Computed values

Crystal & Symmetry & System & Functional & Remark & Result \\
\hline
amorphous In-Ga-Zn-O (In:Ga:Zn = 1:4:1) & - & Ga atom (bonded to 4 O at 1.80 to 1.94 Å), defect-free quenched configuration #1 & LAK on r2SCAN geometries & such values missed their lab check; a learned potential made the glass & quadrupole coupling C_Q of ⁷¹Ga 18.0 MHz \\
HCOOH* → COOH* + H* on ethylbenzene-precovered Mo(110) (1.7 molecules/nm²) & - & 1.75 nm² cell, PhEt: ethylbenzene & rev-vdW-DF2 & this method missed its lab check on clean surfaces' barriers; the barrier may be too high, as the path starts above the reactants' lowest state; the search may have missed a lower arrangement of the layer & activation barrier from the adsorbed reactant 0.44 eV; reverse activation barrier from the separately adsorbed products 0.98 eV \\
amorphous In-Ga-Zn-O (In:Ga:Zn = 1:3:2) & - & In atom (bonded to 5 O; 2.77 Å from the defect) at interstitial H (charge -1; as a hydroxyl; nearest metals Zn at 2.4 Å, In at 2.7 Å, Ga at 2.7 Å, Zn at 2.7 Å and In at 2.8 Å) & LAK on r2SCAN geometries & such values missed their lab check, which had only other elements; a learned potential made the glass; metals trap two of the electrons, and in HSE06 such forms are almost never as stable as charge +1; includes a lasting rearrangement of the glass & quadrupole coupling C_Q of ¹¹⁵In 287 MHz \\
amorphous In-Ga-Zn-O (In:Ga:Zn = 2:1:2) & - & O atom (neighbours Zn at 1.98 Å (which has 4 O), In at 2.12 Å (6 O), In at 2.14 Å (3 O); 3.44 Å from the defect) at an O vacancy holding one H (charge 0; as H on metal; the missing O was bonded to 2 In and 1 Ga; nearest metals Ga at 1.6 Å, In at 1.8 Å, In at 3.2 Å, Ga at 3.2 Å and Zn at 3.5 Å) & r2SCAN & not checked against measurements; a learned potential made the glass; this form is never the stable one in HSE06 & isotropic ¹⁷O hyperfine coupling -38.0 MHz; principal ¹⁷O hyperfine value (smallest in size) -23.2 MHz; principal ¹⁷O hyperfine value (middle in size) -23.6 MHz; principal ¹⁷O hyperfine value (largest in size) -67.3 MHz \\
rearranged form of amorphous SiO2 with F & - & one impact of a neutral 35 eV Ar atom, incident along the normal, on a line that passes 0.56 Å from F 1.4 Å below the top and 0.92 Å from Si 2.3 Å below the top, slab at 0 K, depths below the host's highest atom, negative above it & r2SCAN molecular dynamics & the total energy wasn't well conserved; one trajectory, not a mean; a learned potential made the glass & kinetic energy of the projectile (at 1 fs) 35.02 eV; kinetic energy of the projectile (at 6 fs) 34.87 eV; kinetic energy of the projectile (at 11 fs) 32.94 eV; kinetic energy of the projectile (at 16.5 fs) 21.49 eV; kinetic energy of the projectile (at 17.8 fs) 17.79 eV; kinetic energy of the projectile (at 24.5 fs) 7.88 eV \\
interstitial O₂ molecule in InGaZnO₄ (amorphous, low density, 4.75 g/cm³) & - & at a void-edge site hosting molecular O₂ (S = 1) at q = 0, neither O coordinated to a metal & HSE06 & a learned potential made the glass; not checked against measurements, and a related check on crystals missed; one site in one model & effective correlation energy U 0.71 eV \\
TiO₂ (rutile) & - & (101) film strained 50% of the way to the lattice of IrO2, space group P21/c, the ideal rutile cell's axes, single domain at 0 K and fixed strain & r2SCAN+rVV10 with PBEsol's Born charges and ε∞ & this method missed its lab check; functionals disagree over twofold along one direction; undoped rutile TiO2 comes out much too soft & lowest principal static permittivity 206; middle principal static permittivity 260; highest principal static permittivity 373 \\
polar orthorhombic (Pca21) HfO2 with Be on 9.38% of the cation sites and compensating vacancies on 4.69% of the O sites & - & stress-free, one quasi-random Hf29Be3O61 cell, uniform polarization reversal with oxygen crossing the cation planes, through Pbcm & r2SCAN+rVV10 & not checked against measurements; the polar phase is strongly distorted; a more distorted form of the stress-free polar phase is lower; includes an atom's hop to another site & switching barrier 132.9 meV per formula unit; energy of the reversed state relative to the start, with the dopants left in place 21.1 meV per formula unit; spontaneous polarization (half the charge switched along c) 74.4 μC/cm² \\
the aqueous oxidation of the Si-H bond of Si(OSiH3)(SiH3)2-H (a cluster model of silicon's native oxide) by H2O2 & - & 3 further explicit waters, etchant at 1 mol/L, multistep oxidation & ωB97M-V/C-PCM//B3LYP-D4 & this method missed its lab check; in ωB97M-V/SMD it lies below a neighboring minimum, so is no barrier from that side & Gibbs energy of the first transition state relative to the separated reactants (Si-O forms and 2 H transfers, 25 °C) 82.4 kJ/mol \\
gas-phase reaction AlH2(CH3) → Al(CH3) + H2 & - & - & rev-vdW-DF2//PBE0-D3(BJ) & the same calculation in ωB97M-V missed its lab check & reaction enthalpy at 298 K 103.3 kJ/mol \\
amorphous indium-zinc oxide (2:1 In:Zn) & - & In atom (neighbours O at 2.11, 2.14 and 2.19 Å; H at 1.91 Å; nearest metal Zn at 3.06 Å; 1.91 Å from the defect) with the most spin in its sphere at an O vacancy holding one H (charge 0; as H on metal; the missing O was bonded to 3 In; nearest metals In at 2.0 Å, In at 2.0 Å, In at 2.7 Å, In at 3.4 Å and In at 3.5 Å) & LAK on r2SCAN geometries & a learned potential made the glass; it may ionize in a larger cell; this form is never the stable one in HSE06 & net s spin on the atom (in its PAW sphere) 0.088 electrons; net p spin on the atom (in its PAW sphere) 0.094 electrons; net d spin on the atom (in its PAW sphere) 0.000 electrons \\
the aqueous cleavage of the Si-O bond of Si(OSi(OH)3)(OH)2-OSi(OH)3 (a cluster model of SiO2) by H3PO4 & - & 3 further explicit waters, etchant at 1 mol/L, associative path & ωB97M-V/C-PCM//B3LYP-D4 & this method missed its lab check & Gibbs energy barrier at 25 °C (largest rise from the reactants or any minimum reached first) 69.2 kJ/mol; log10 of the Eyring rate per bond in s⁻¹ (25 °C, 1 mol/L of etchant) 0.7 \\
amorphous In-Ga-Zn-O (In:Ga:Zn = 1:3:6) & - & metal with a share of the trapped electrons at interstitial H (charge -1; with two electrons trapped on metals) & LAK ΔSCF on r2SCAN geometries & not checked against measurements; a learned potential made the glass; without the cell's charged background, about 0.2 eV higher per unit of positive charge; some sites may ionize in a larger cell; some sites include a lasting rearrangement of the glass; most sites are probably less stable than at charge +1 & core-level In 3d binding-energy shift (relative to its element's mean in the defect-free film, mean over 11 sites where that is In) -0.51 eV; core-level In 3d binding-energy shift (relative to its element's mean in the defect-free film, lowest of 11 sites where that is In) -0.99 eV; core-level In 3d binding-energy shift (relative to its element's mean in the defect-free film, highest of 11 sites where that is In) -0.06 eV; core-level Zn 2p binding-energy shift (relative to its element's mean in the defect-free film, mean over 10 sites where that is Zn) -0.16 eV; core-level Zn 2p binding-energy shift (relative to its element's mean in the defect-free film, lowest of 10 sites where that is Zn) -1.17 eV; core-level Zn 2p binding-energy shift (relative to its element's mean in the defect-free film, highest of 10 sites where that is Zn) 0.41 eV \\
D022 VNi₃ & I4/mmm, tetragonal & (110) surface orientation, [11̄1] transport direction, no grain boundaries, purely diffuse surface scattering & r2SCAN + a Boltzmann size-effect model & not checked against measurements; its bulk resistivity comes from a calculation that missed its lab check & thin-film resistivity at 295 K (5 nm thick) 24.6 μΩ cm; thin-film resistivity at 295 K (10 nm thick) 18.9 μΩ cm; thin-film resistivity at 295 K (20 nm thick) 15.8 μΩ cm \\
bare NiSi(010), in the setting Pnma, whose b is the shortest axis & - & Cl atom (bonded to Si; one of 5 alike) of intact adsorbed Si2Cl6, coverage 0.89 per nm² & r2SCAN on r2SCAN+rVV10 geometries & the thin slab distorts; the surface is metastable, as it has a lower form; at best metastable, as a reacted form is lower & Bader charge of Cl (ground state) -0.72 e; range of the initial-state Cl 2p3/2 shifts over the like atoms (highest less lowest) 0.22 eV \\
2H-MoSe2 & P63/mmc & B on Se's site & DD-RSH-CAM & - & zero phonon line (electron capture at charge 0) 1.14 eV; relaxation energy (electron capture at charge 0) 0.08 eV; mean phonon energy (electron capture at charge 0) 53 meV; lower bound on the Huang Rhys factor (electron capture at charge 0) 1.6; classical barrier to nonradiative capture (electron capture at charge 0) 3.34 eV; emission peak if radiative (electron capture at charge 0) 1.05 eV \\